First-principles data

Compound	Space group	System	Method	Remark	Result
diamond cubic Si	-	Zn<sub>Si</sub>–Zn<sub>Si</sub>, charge -1, spin 1/2, about C2h symmetry, nucleus: Zn with 3 Si at 2.33 to 2.38 Å and 1 Zn at 2.87 Å, part of the defect, 2.38 Å from the atom with the most spin, mean of 2 alike	hybrid DFT (HSE06)	probably depends on the cell's size	C<sub>Q</sub>(⁶⁷Zn) 59.6 MHz; EFG asymmetry (V<sub>xx</sub> − V<sub>yy</sub>)/V<sub>zz</sub> 0.41; spin-up minus spin-down electron count in the atom's Voronoi cell 0.058 electrons; s-orbital spin population in the atom's PAW sphere -0.002 electrons; integrated p spin density inside the atomic PAW sphere 0.033 electrons; d-orbital spin population in the atom's PAW sphere 0.006 electrons
Al7BN8	Cm	Mg on Al's site, an ordered alloy, on the 4b site with 4 N neighbours at a mean 1.90 Å	hybrid DFT (HSE06)	not checked against measurements	most positive stable charge 2 e
model SiOCH: methylated a-SiO<sub>2</sub>, 2.8 Si-CH<sub>3</sub> nm⁻², 1.4 OH nm⁻²	-	reaction Hacac → acac* + H* (by O-H scission, opening one of the surface's Si-O bonds; Hacac = acetylacetone (enol)), lateral cell area: 1.45 nm²	r2SCAN+rVV10	one patch of a glass that a learned potential made; the slab may have a lower form	product-state length of the newly formed H–O bond 0.96 Å; product-state length of the newly formed O–Si bond 1.74 Å
amorphous InGaZnO<sub>4</sub> with 6.9 OH groups/nm²	-	surface O atom (bonded to H, In and Zn; donating an H bond to O; 0.5 Å below the surface's top heavy atom)	PBEsol ΔSCF on r2SCAN+rVV10 geometries	its lab check passed, but had no case like this; one small patch, and a learned potential made the glass; the surface is metastable, as it has a lower form	O 1s ionization potential (IP, relative to vacuum, aligned to one experimental line) 535.84 eV; O 1s core-level shift with respect to the substrate line 1.19 eV
Bi on Se's site in free-standing monolayer 1T-PtSe2	-	-	r2SCAN+rVV10	not checked against measurements	neutral formation energy referenced to solid Bi and solid Se 1.20 eV
bare α-Al2O3(0001)	-	ordered monolayer of the phosphonic acid C11H23O3P (R-PO(OH)2 → RPO3H* + H*, R = undec-10-enyl, H* on a surface anion), 3.41 molecules per nm², 2 per cell	optB88-vdW on rev-vdW-DF2 geometries	not checked against measurements; protons moved, so the layer isn't quite the equation's product; includes a rearrangement of the surface	per-molecule reaction energy ΔE<sub>r</sub> (from the uncoated surface and gaseous reactant, ΔE<sub>r</sub> < 0 favorable) -4.83 eV
amorphous TiO2 with 4.1 OH per nm²	-	reaction C5H13O3Si* + H2O → C5H14O3Si + OH* at a full inhibitor layer of trimethoxy(propyl)silane (bound by Si(nPr)(OMe)3 + H* → SiC5H13O2* + CH4O; 2.0 per nm²), 1.46 nm² cell, gas at 10 Pa	transition-state theory on r2SCAN+rVV10	this method missed its lab check on layers' densities and losses; one patch of a glass that a learned potential made; the reference surface relaxed to a lower form; with estimated vibrations	base-10 logarithm of the product desorption rate constant in s⁻¹ at 250 °C 7.7; log10 of the reaction probability at 250 °C -10.2
the gas-phase reaction SbMe3 → SbMe2 + Me	-	-	ωB97M(2)//PBE0-D3(BJ)	-	bond dissociation enthalpy, ΔH_298 255.4 kJ mol⁻¹
gas-phase reaction GaCl3(NHMe2) → GaCl3 + HNMe2	-	-	CCSD(T)//PBE0-D3(BJ)	-	bond dissociation enthalpy, ΔH_298 161.7 kJ mol⁻¹
CoSi<sub>2</sub>	Fm-3m	Mg<sub>Si</sub> center	r2SCAN + defect scattering theory	not checked against measurements	residual resistivity per atomic percent in the dilute limit 7.64 μΩ cm per at.%
wurtzite AlN	-	Na<sub>Al</sub> center	DD-RSH-CAM	-	photoluminescence linewidth at 300 K for recombination of a conduction-band electron with the defect in charge state -1 0.63 eV
reaction Ti(N(CH3)2)2* → Ti(CH3NCH2)(N(CH3)2)* + H* on Si/Ti-terminated C54-TiSi2(131) (axes a < b < c)	-	-	r2SCAN+rVV10//rev-vdW-DF2	the same calculation in rev-vdW-DF2 missed its lab check	activation energy from the adsorbed reactant 0.53 eV
gaseous HfOBr2	-	name: dibromooxohafnium	B2GP-PLYP-D3(BJ)//ωB97X-D3(BJ)	not checked against measurements	vertical IP 11.10 eV; adiabatic ionization potential 10.35 eV; electron affinity at the fixed neutral geometry 2.08 eV; electron affinity (adiabatic) 2.18 eV; anion VDE 2.27 eV
TiH(NH<sub>2</sub>)Cl* → TiHCl* + NH<sub>2</sub>* on N/Ti-terminated TiN(100)	-	-	optB88-vdW//rev-vdW-DF2	the same calculation in rev-vdW-DF2 missed its lab check	activation energy from the adsorbed reactant 1.53 eV
HfAl	Cmcm	Hf on Al's site paired with one Al vacancy	DFT (r2SCAN)	this method missed its lab check on diffusion in compounds; a lower path may exist; uses lower magnetic states in which it wasn't relaxed	activation energy for migration along [010] 2.44 eV; activation energy for diffusion along b (formation + migration), stoichiometric crystal at 300 °C 5.81 eV
Cu solute atom at the Σ9 (221) symmetric tilt grain boundary about the [1-10] axis in body-centred cubic Mo	-	substituted for Mo where the boundary is most open, one solute atom per 0.89 nm² of grain boundary	DFT (r2SCAN)	this method missed its lab check	ΔE<sub>seg</sub> (bulk Mo substitutional reference, negative = exothermic segregation) -0.24 eV
interstitial H in amorphous In-Ga-Zn oxide (In:Ga:Zn = 1:3:6)	-	154-atom sample no. 7	HISS + transition-state theory with r2SCAN prefactors	a learned potential made the glass; the activation energy is too high, to judge by measurements	log10 of the defect diffusion coefficient in cm²/s for charge state +1 at 100 °C -17.8; log10 of the defect diffusion coefficient in cm²/s for charge state +1 at 200 °C -14.4; log10 of the defect diffusion coefficient in cm²/s for charge state +1 at 300 °C -12.1; log10 of the defect diffusion coefficient in cm²/s for charge state +1 at 400 °C -10.5
TiBr<sub>4</sub> + SiCl<sub>2</sub> → Ti(SiBrCl<sub>2</sub>)Br<sub>3</sub> (insertion, gas phase)	-	-	ωB97M-V//ωB97X-D3(BJ)	this method missed its lab check on transition metals' reaction enthalpies	enthalpy of reaction at 298 K -76.9 kJ mol⁻¹; reaction Gibbs energy Δ<sub>r</sub>G at 100 °C and 1 bar -16.0 kJ mol⁻¹; reaction Gibbs energy Δ<sub>r</sub>G at 200 °C and 1 bar 1.7 kJ mol⁻¹; reaction Gibbs energy Δ<sub>r</sub>G at 300 °C and 1 bar 19.4 kJ mol⁻¹; reaction Gibbs energy Δ<sub>r</sub>G at 400 °C and 1 bar 37.2 kJ mol⁻¹
a Si dangling bond (backed by two Si and one O) near the interface of SiO2 on Si0.75Ge0.25(001) strained to Si	-	0.7 Å into the Si0.75Ge0.25 from interface 2, total charge +1, reaction: Si-H → bare Si + H in a nearby bond	r2SCAN + transition-state theory with a kT/h prefactor	one path at one site in one model; the same calculation in HSE06 missed its lab check	log10 k<sub>r</sub> (s⁻¹, ZPE-corrected, T = 125 °C) 4.5; log10 k<sub>r</sub> (s⁻¹, ZPE-corrected, T = 400 °C) 8.2
antipolar orthorhombic (Pbca) HfO2 with Nd on 18.8% of the cation sites and compensating vacancies on 4.69% of the O sites	-	stress-free, one quasi-random Hf26Nd6O61 cell	DFT (r2SCAN)	not checked against measurements; the polar phase is strongly distorted; the antipolar phase is strongly distorted	E − E_Pca2_1 2.1 meV per formula unit
amorphous In-Ga-Zn oxide (In:Ga:Zn = 1:1:2)	-	Zn atom (bonded to 5 O; to 4 O without the defect; 3.15 Å from the defect) at an O vacancy holding two H (charge 0; as two H on metals; the missing O was bonded to 2 In and 2 Zn; nearest metals Zn at 2.1 Å, Zn at 2.2 Å, In at 2.2 Å, In at 2.5 Å and Zn at 3.5 Å)	LAK on r2SCAN geometries	such values missed their lab check; a learned potential made the glass	⁶⁷Zn quadrupolar coupling constant C_Q 27.2 MHz
the reaction Al(CH3CH(CH2)CH3)I* → AlI* + CH3CH(CH2)CH3* on Al-terminated Al3Ta(110)	-	-	harmonic transition-state theory on rev-vdW-DF2	this method missed its lab check on barriers	log10(k<sub>1</sub>/s⁻¹), forward step, T = 200 °C 5.2; log10(k<sub>1</sub>/s⁻¹), forward step, T = 300 °C 6.5; log10(k<sub>1</sub>/s⁻¹), forward step, T = 400 °C 7.3
Ruddlesden-Popper Sr<sub>3</sub>Ti<sub>2</sub>O<sub>7</sub> supercell (2 f.u.) in which Ca replaces 4 of the Sr atoms	-	lowest arrangement found, stress-free, space group Cmc21, the ideal Ruddlesden-Popper cell's axes a ≤ b	PBEsol on r2SCAN+rVV10 geometries	not checked against measurements	average Born effective charge of Ti along the a axis 6.89 e; mean titanium dynamical effective charge along the b axis 6.89 e; mean titanium Born dynamical charge along c 5.88 e; average Born effective charge of O along the a axis -3.00 e; mean oxygen dynamical effective charge along the b axis -3.00 e; mean oxygen Born dynamical charge along c -2.81 e
gas-phase dissociation As(CF3)⁺ (rearranged) → As⁺ + CF3	-	-	ωB97M-V//ωB97X-D3(BJ)	not checked against measurements; an atom's spin-orbit lowering may be too small	dissociation energy D_0 3.47 eV